DFT results

| Compound | Symmetry | Case | Theory | Remark | Result |
|---|---|---|---|---|---|
| LaIrP | P63/mmc | - | DFT-PBEsol | - | direction-averaged ω_p 4.570 eV; unscreened plasma energy in the basal plane 5.159 eV; Drude plasma frequency for light polarized along c 3.070 eV; direction-averaged ρλ 11.36 10⁻¹⁶ Ω m²; in-plane ρ_0 × λ (⊥ c) 9.592 10⁻¹⁶ Ω m²; bulk resistivity × MFP, c direction 18.02 10⁻¹⁶ Ω m² |
| MgIn₂SiO₆ | R-3, #148 | - | WC | - | atomic volume 10.3 A^3/atom |
| K₂BaPtO₄ | I-4m2, #119 | - | hybrid DFT (HSE06) | - | bulk modulus K 59 GPa |
| Al₄GeSiO₁₀ | Amm2, #38 | - | WC | - | calculated energy band gap 4.50 eV |
| CsICl₂ | P6₃/mmc, #194 | same cell size and shape as RbICl₂ | r²SCANh+SOC | - | calculated energy band gap 3.10 eV |
| Mg₂CdZnTe₄ | P-4m2, #115 | - | PET-OMat-S+D3(BJ) (machine-learned potential) | without LO-TO splitting | highest-frequency Γ mode without LO–TO splitting 291 cm⁻¹ |
| Ni3Bi | Fmmm | - | MACE-MPA-0 (machine-learned potential) | - | atomic volume 14.0 A^3/atom |
| SrMgHgN₂ | I4mm, #107 | - | SCAN+rVV10 | doubtful: the gap is so narrow that the bands may be inverted | conduction-band effective mass 0.57 m_e |
| Ta₂Pd | Fmmm, #69 | - | DFT-PBEsol | - | atomic volume 16.4 A^3/atom |
| La₂Cr₂O₃Te₂ | I4/mmm, #139 | - | DFT-PBEsol | not the ground state; without LO-TO splitting | highest-frequency Γ mode without LO–TO splitting 424 cm⁻¹ |
| SbO₂At | Cmcm, #63 | biaxially strained by -1% in the (001) plane | HSE06+D3(BJ) | - | calculated energy band gap 0.00 eV |
| Ga₂Al₂Te₃S₃ | Cm, #8 | - | HSE06+D3(BJ) | - | atomic volume 22.9 A^3/atom |
| Ca₃BAsO₃ | P6₃/mmc, #194 | - | DFT (LDA) | doubtful | direction-averaged hole mass m_h (harmonic mean) 0.725 m_e |
| inverse perovskite La₃InN | - | - | DFT (r2SCAN) | - | formation energy per atom -1.08 eV/atom |
| Sc2Te | P4/nmm | - | DFT (r2SCAN) | doubtful: it relaxed to a cell whose proportions differ from the given one's by over 8%; without LO-TO splitting | highest-frequency Γ mode without LO–TO splitting 221 cm⁻¹ |
| MgHg₂ZnTe₄ | R3m, #160 | - | PET-OMAD-S (machine-learned potential) | - | lowest ω_opt(Γ) (< 0 if imaginary) 13.47 cm⁻¹; lattice thermal conductivity at 300 K, averaged over x, y and z 0.707 W/mK; κ_L (⊥ c, 300 K) 0.898 W/mK; κ_ph ∥ c at 300 K 0.324 W/mK; Tr(κ_L)/3 at 300 K with zero isotopic mass variance 0.713 W/mK |
| AgSbO₂ | C2/c, #15 | - | DFT-PBEsol | - | atomic volume 16.7 A^3/atom |
| SnGeSi6 | P-42m | - | TASK | - | calculated direct band gap 0.536 eV |
| Ba3O2S | P-3m1 | - | DFT-PBEsol | - | formation energy per atom -2.41 eV/atom |
| In₂SnSTe₂ | P3m1, #156 | - | hybrid DFT (HSE06) | - | formation energy per atom -0.32 eV/atom |
| GeSiC | P3m1 | at 12 GPa | hybrid DFT (HSE06) | - | atomic volume 12.8 A^3/atom |
| CdZn₅O₆ | P31m, #157 | - | DFT (r2SCAN) | - | crystallographic density D_x 5.948 g/cc; mean nearest-neighbour distance 1.983 Å; lattice parameter a 5.712 Å; c lattice constant 5.288 Å; average Cd-site bond length (4 nearest neighbors) 2.190 Å |
| Nb5V2 | R-3m | - | DFT-PBEsol | - | electron-phonon resistivity at 300 K 34.7 micro-ohm cm |
| CrAlF6 | R-3 | - | HSE12s | - | magnetization M 0.38 μB/atom |